First-principles data

intermetallic YNiIn [P-62m] | r2SCAN | heat of formation: -0.55 eV/atom